{"formula": "cubic perovskite rubidium lead trichloride", "sg": "Pm-3m, #221", "xc": "r2SCAN", "electron band mass [mₑ]": 0.28}
{"formula": "W3SSe5", "case": "nanosheet", "xc": "HSE06@PBE", "remark": "doubtful", "electron affinity χ [eV]": 3.12}
{"formula": "rhombohedral ordered Cd0.2Zn0.8S0.8Se0.2", "sg": "R3m, #160", "case": "(0001) in-plane biaxial strain of -0.75%", "xc": "Stillinger-Weber (force field)", "strain energy [meV per atom]": 1.017, "mean in-plane normal stress in the tension-positive convention [GPa]": -1.009}
{"formula": "monoclinic Ta2YLaO8", "sg": "P2, #3", "case": "under uniaxial strain of +1.6% in the [001] direction", "xc": "PBEsol", "longest center-to-vertex distance in the Y coordination polyhedron [Å]": 2.546, "avg. transverse strain εT [%]": -0.537}
{"formula": "hexagonal SnNaP", "sg": "P63mc, #186", "case": "(10-10) in-plane biaxial strain of +1%", "xc": "GW (G0W0@PBE)", "calculated minimum vertical band gap [eV]": 1.444}
{"formula": "monoclinic Sn2NiCu3Ag2", "sg": "Pm, #6", "case": "(100) in-plane biaxial strain of -1.5%", "xc": "PET-OMat-S (machine-learned potential)", "strain energy [meV per atom]": 2.049, "mean in-plane normal stress in the tension-positive convention [GPa]": -1.389}
{"formula": "orthorhombic FeMg3Si2O8", "sg": "Pmc21, #26", "case": "+2.25% strain along the [010] axis, no transverse cell relaxation", "xc": "PBEsol", "net spin moment [Bohr magnetons per atom]": 0.29}
{"formula": "MoSi2C3", "sg": "Imm2", "case": "-2.25% uniaxial strain along [100]", "xc": "r2SCAN", "DOS near EF (about ±0.2 eV) [states/eV per atom]": 0.310}